Within r²SCAN-D4/SMD//B3LYP-D4, the aqueous cleavage of the Si-Si bond of SiH2(OH)-SiH3 (a cluster model of silicon) by F⁻ (3 further explicit waters, etchant at 1 mol/L, associative path) (remark: this method missed its lab check) is found to have a ΔG‡ at 25 °C (maximum rise in G from the reactants or any prior minimum) of 47.5 kJ mol⁻¹ and a common logarithm of the transition-state theory (TST) rate per bond per second in 1 molar etchant at 25 °C of 4.5. H3PO4-mediated Si–N bond cleavage in the Si(NHSiH3)2(OH)-NHSiH3 cluster model of SiN_x in water (associative pathway, 3 additional explicit waters, etchant concentration 1 mol/L) was studied in PBE0-D3(BJ)/SMD//B3LYP-D4 (remark: this method missed its lab check; the vibrations don't confirm a saddle; ωB97M-V's Si-N barriers are far below those from measured etch rates), where its ΔG‡ at 25 °C (maximum rise in G from the reactants or any prior minimum) equals 41.4 kJ mol⁻¹ and its common logarithm of the transition-state theory (TST) rate per bond per second in 1 molar etchant at 25 °C equals 5.5.